GeIrO4 (space group Cmmm) by DFT-r2SCAN => G-modulus 117 GPa, E 306 GPa
tetragonal NiZnGa₄ (space group #140) by DFT-PBEsol => bulk elastic modulus 98 GPa
Nb48BeSi15 (space group P1), (100) surface by DFT-r2SCAN => surface energy σ 2.54 J m-2
Y8ZrN6 (space group R-3) by r2SCAN+rVV10 => bulk elastic modulus 111 GPa
monoclinic Bi₇ReSb₂₄Se₄₈ (space group #8) by r2SCAN+rVV10 => bulk elastic modulus 28 GPa
SnGe (space group F-43m), (100) surface by RPBE (remark: relaxed again to a volume 9% larger than its try's) => energy of hydrogen adsorption with the revised Perdew–Burke–Ernzerhof (RPBE) functional -0.19 eV, DFT-RPBE OH adsorption energy -0.23 eV, RPBE ΔΔE_ads (H − OH) 0.04 eV
InS (space group P63/mmc), (0001) surface by r2SCAN+rVV10 => EA (semi-local DFT) 4.64 eV, E_vac − E_VBM (semilocal DFT) 5.88 eV
tetragonal Ca₂BeN₂ (space group #139) by DFT-r2SCAN => total magnetic moment per atom 0.00 μB per atom
24R-SiC (space group R3m) by DFT-HSE06 => theoretical minimum direct band gap 3.81 eV, D_calc 3.24 g/cm3, energy relative to competing phases -276 meV/atom [measured: SiC (3C, F-43m): smallest direct gap 6.0 eV (298 K); SiC (hexagonal, P63mc): density 3.17 g/cm³ (single crystal, specific gravity)]
ScPtSi2 (space group Pnma), no spin by DFT-r2SCAN => formation energy per atom -0.90 eV/atom
monoclinic BaGaN (space group #12) by DFT-r2SCAN => formation energy per atom -0.63 eV/atom
Sc7NbV8O32 (space group C2) by DFT-r2SCAN => formation energy per atom -3.06 eV/atom
tetragonal CuHg₂BSe₄ (space group #82) by the study of doping limits (r2SCAN, against HSE06's band edges) => upper limit of the Fermi level under n-type doping, measured down from the CBM 0.25 eV, p-type Fermi-level pinning energy above the valence-band maximum -0.02 eV
rhombohedral RbIrS₂ (space group #166), (101̄4) surface plane by DFT-r2SCAN => ionisation energy 3.42 eV
tetragonal Pb₃SnTe₄ (space group #123), (001) surface plane by HSE06, as a correction to r2SCAN+rVV10 => ionization energy (HSE06) 4.38 eV, depth of the HSE06 conduction band minimum below the vacuum level 3.73 eV
trigonal Si₃Te₂Se (space group #164) by r2SCAN+rVV10 => volume per atom 22.6 Å3/atom
tetragonal Ba₃Y₂O₆ (space group #139), (001) surface plane by band alignment in G0W0 (on r2SCAN's bands) (remark: edges about 0.4 eV higher on a face of like energy) => E_vac − E_VBM (G0W0, lowest-energy surface) 5.56 eV, EA (G0W0, most stable surface) 1.18 eV
tetragonal Rb₂MgCl₄ (space group #139) by DFT-r2SCAN => total magnetic moment per atom 0.00 μB per atom
trigonal CaFe₂O₆ (space group #162) by DFT-r2SCAN => Wulff shape elongation 1, ⟨γ⟩_Wulff 1.042 J m-2, ΔEf (5 nm particle) -1.678 eV/atom
monoclinic La₃RhIr (space group #12), (001) surface plane by DFT-r2SCAN => work function φ 2.51 eV
rhombohedral Li₂Cu₃Ga (space group #166) by DFT-PBEsol => volume per atom 13.7 Å3/atom
rhombohedral MgHg₈Zn₇O₁₆ (space group #166) by r2SCANh => theoretical band gap 2.08 eV
ε-vanadyl phosphate (space group #9) by G0W0@r2SCAN => theoretical smallest direct gap from G0W0 with spin-orbit coupling 3.76 eV, theoretical G0W0+SOC direct–fundamental gap difference 0.03 eV
monoclinic AgZnGaS₃ (space group #8) by an optimally tuned hybrid with spin-orbit coupling => theoretical band gap 2.37 eV
tetragonal Mg₄TeSe₂S (space group #115) by DFT-r2SCAN => bulk elastic modulus 48 GPa
AlB2-type TaB2 (space group P6/mmm) by r2SCAN, quasi-harmonic to first order => r2SCAN-calculated average linear thermal expansivity at T = 300 K 7.2 ppm/°C, linear thermal expansivity α averaged from 300 K to 1000 K using the r2SCAN meta-GGA 8.8 ppm/°C, average Grüneisen parameter at 300 K (r2SCAN) 2.16, constant-volume thermal pressure coefficient at 300 K from the r2SCAN functional 6.57 MPa/K [measured: linear thermal expansion coefficient 8.2 10⁻⁶/K (300 to 1300 K)]
rhombohedral NaCeSe₂ (space group #166) by DFT-r2SCAN => bulk elastic modulus 37 GPa
rhombohedral KDySe₂ (space group #166) by r2SCAN+rVV10 => G-modulus 28 GPa, E 69 GPa
hexagonal pentaniobium trisilicide (space group #193), Ni at infinite dilution by DFT-PBEsol => solution energy of Ni on the Si site 0.07 eV, solution energy of Ni on the Si site at saturation 0.79 eV, ΔV per Ni-for-Si substitution -1.2 Å3
Ba2CoF6 (space group I4/mmm) by DFT-r2SCAN => highest magnetic moment on any atom 2.53 Bohr magnetons, μ0M 0.00 T, magnetic energy difference ΔE = E_other − EFM (lowest-energy other order) -57 meV per magnetic atom
orthorhombic Sc₃Hf₂Sb₃ (space group #62) by r2SCAN+rVV10 => volume per atom 22.3 Å3/atom
cubic pyrochlore cadmium pyroniobate, (110) surface plane by DFT-r2SCAN => surface energy σ 1.24 J m-2